Eu3CrO6 (space group Cmc2_1)
functional: DFT-r2SCAN
V/N: 15 Å^3/atom

Ba4SnAt4 (space group C2/m)
functional: r²SCAN+rVV10
electric field gradient V_zz at Sn: 3.08 ×10²¹ V/m²
Sn-site field-gradient asymmetry parameter: 0.11

Cs2PbF4 (space group I4/mmm)
functional: r²SCAN shifted to the HSE06 gap
photon energy at which the direct absorption coefficient reaches 1 μm⁻¹: 4.54 eV
calculated onset energy in excess of the band gap E_g: 0.01 eV
photon energy at which the direct absorption coefficient reaches 10 μm⁻¹: 4.87 eV
coefficient of direct absorption for 589 nm light: 0.00 per μm
ideal solar cell efficiency for a 0.5 μm thick absorber with direct absorption only: 0.0 %

high-pressure hexagonal Li2CO3
functional: DFT-r2SCAN
electric field gradient V_zz at O: -12.7 ×10²¹ V/m²
O-site field-gradient asymmetry parameter: 0.99
O quadrupolar coupling magnitude: 7.84 MHz
highest ν_NQR(O): 2.08 MHz